First-principles data

DFT (LDA) predicts that a nanosheet of Cr1 P1 Se4 [C2/m] (1 layer) has an electron work function of 5.17 eV.
DFT-HSE06 gives the (010) surface of Cd1 Mg1 O4 Zn2 [Amm2] (3.9 Å film) (remark: doubtful: the k-mesh, or the interpolation on it, may be too coarse) an electron work function of 5.82 eV.
r2SCAN+rVV10 predicts that the (110) surface of CuIn4 [Ccce] (8.2 Å film) has an electron work function of 4.04 eV.
DFT-PBEsol gives the (11-20) surface of HfTaC2 [R-3m] (9.6 Å film) an electron work function of 3.81 eV.
DFT-PBE gives the (100) surface of Ge1 Ni1 Pt1 Si1 [Pmn2₁] (7.1 Å film) an electron work function of 4.73 eV.
DFT (LDA) predicts that the (001) surface of TiIrSi2 [P21/m] (12.0 Å film) has an electron work function of 4.97 eV.
DFT-PBE predicts that the (010) surface of Ge2 Mo1 Si4 W2 [Imm2] (19.6 Å film) has an electron work function of 4.83 eV.
DFT-PBEsol predicts that the (100) surface of HfTiSi2 [Pmn21] (7.4 Å film) has an electron work function of 3.83 eV.
DFT-r2SCAN gives the (001) surface of Ge1 Ni2 Si1 [P2₁] (9.2 Å film) an electron work function of 4.63 eV.
rev-vdW-DF2 gives a nanosheet of Ga2 Ge1 Te4 [R3m] (1 layer) (remark: doubtful) an electron work function of 5.08 eV.
DFT-PBE predicts that the (112̄0) surface of C1 Ge2 Si3 [P3m1] (7.3 Å film) has an electron work function of 4.59 eV.
DFT (LDA) gives a (001) film of CaBi2 (about 9 Å thick) an electron work function of 3.87 eV.
DFT-r2SCAN predicts that the (101̄0) surface of Au1 In1 O2 [R3̄m] (5.7 Å film) has an electron work function of 5.87 eV.
DFT-PBE gives the (112̄0) surface of Ga1 Ir2 Pb1 [P6̄m2] (5.9 Å film) an electron work function of 4.81 eV.
DFT-PBEsol gives the (100) surface of Ga2 Mg1 Sc2 [P4/mbm] (10.9 Å film) an electron work function of 3.62 eV.
DFT-PBEsol gives the (110) surface of Heusler MnRh₂Ge (8.5 Å film) an electron work function of 4.77 eV.
DFT-PBEsol gives a (001) thin film of In (about 13 Å thick, with Sn for the outermost In) an electron work function of 4.03 eV.
DFT-PBEsol predicts that the (001) surface of Co5 Fe1 [P2/m] (18.1 Å film) has an electron work function of 5.23 eV.
DFT-PBEsol predicts that the (100) surface of Ge1 Pd2 Si1 [P2₁] (4.9 Å film) has an electron work function of 4.62 eV.
DFT-PBE predicts that the (111) surface of L12 TiPd₃ (8.9 Å film) has an electron work function of 4.80 eV.
DFT-PBEsol predicts that a nanosheet of Nb3 S6 Se2 Sn1 has an electron work function of 5.33 eV.
DFT-PBE gives the (010) surface of C54 TiSi₂ [Fddd] (4.1 Å film) an electron work function of 4.46 eV. Experimentally, TiSi2 (Fddd) has a work function of 3.95 eV.
DFT-PBEsol predicts that a neutral Te-on-Bi antisite defect (site 1 of 3) in a sheet of Bi3 Sb1 Te6 (20-atom cell) (remark: doubtful) has an electron work function of 4.64 eV.
DFT-PBE gives the (112̄0) surface of Hf1 N2 Nb1 [P6̄m2] (6.1 Å film) an electron work function of 3.95 eV.
PBE+D3(BJ) gives a nanosheet of Ge2 P2 Te1 [P3̄m1] (1 layer) an electron work function of 4.87 eV.
DFT (LDA) predicts that the (100) surface of As1 Cu1 Si1 Zr1 [P4/nmm] (5.5 Å film) has an electron work function of 4.85 eV.
DFT-PBE gives a (010) thin film of Ge1 Ni4 Si1 (about 10 Å thick (on the ordered crystal's own axes)) an electron work function of 4.30 eV.
DFT (LDA) predicts that V substituting for Mo in a sheet of MoSe2 (14.3% V) has an electron work function of 5.78 eV.
optB88-vdW gives the (100) surface of Ge1 Si3 Ti2 [C2] (6.4 Å film) an electron work function of 4.53 eV.
DFT-r2SCAN gives the (100) surface of C1 N3 Ta2 W2 [Imm2] (7.3 Å film) an electron work function of 4.70 eV.
DFT-PBE gives the (101̄0) surface of hcp Ir (9.5 Å film) an electron work function of 5.54 eV. Measurements on Ir (phase not stated) find a work function of 5.4 eV (Richardson work function, thermionic emission).
DFT (LDA) gives the (100) surface of FeB-type TiSi [Pnma] (9.7 Å film) an electron work function of 3.14 eV.